Computed values

crystal, space group, case, functional, remark, surface energy σ [J/m²]
PtPd₃Ge₂(001), C2/c, 7.6 Å thick, HSE06 hybrid DFT, doubtful: it includes the strain energy of another functional's geometry, 1.27
Bi₂Pd₄Ca(100), P4₂/mnm, 12.0 Å thick, HSE06 hybrid DFT, doubtful: it includes the strain energy of another functional's geometry, 0.79
AgBSe2, I-42d, "(110) surface, 4.0 Å film", vdW-DF-C09, doubtful: it includes the strain energy of another functional's geometry, 0.38
Nb2WMo6, C2/m, "(100) surface, 18.2 Å film", HSE06 hybrid DFT, doubtful: it includes the strain energy of another functional's geometry, 3.40
Ni₄PdPt₂(112̄0), R3m, 4.0 Å thick, r2SCAN+rVV10, doubtful: it includes the strain energy of another functional's geometry, 2.40
AmP, Fm-3m, "(001) surface, 16.8 Å film", GGA-PBEsol, -, 0.92
CaO₂(010), C2/c, 7.1 Å thick, HISS, doubtful: it includes the strain energy of another functional's geometry, 1.35
Ta3VW2, P4/mmm, "(110) surface, 6.8 Å film", r2SCAN meta-GGA, -, 2.93
Ga₃Pd₂PtMg₃(101̄0), P6̄2m, 12.0 Å thick, r2SCAN meta-GGA, -, 1.27
Ba2In3Bi2, C2/m, "(100) surface, 5.8 Å film", HSE06 hybrid DFT, doubtful: it includes the strain energy of another functional's geometry, 0.34
Co₂RhMo(112̄0), P3m1, 4.0 Å thick, r2SCAN+rVV10, doubtful: it includes the strain energy of another functional's geometry, 2.71
Hf4Pd, I4/mmm, "(110) surface, 4.5 Å film", MACE-MPA-0 (machine-learned potential), -, 1.55
Ca₂NF(001), Fd3̄m, 4.9 Å thick, PBEsol+D3(BJ), doubtful: it includes the strain energy of another functional's geometry, 1.07
Al₂Fe₃B₂(110), Cmmm, 8.5 Å thick, HISS, doubtful: it includes the strain energy of another functional's geometry, 2.00
Cr4Ga, I4/m, "(101) surface, 7.9 Å film", DFT-LDA, doubtful: it includes the strain energy of another functional's geometry, 3.26
Y₅S₆(010), C2/m, 11.5 Å thick, GGA-PBEsol, -, 1.53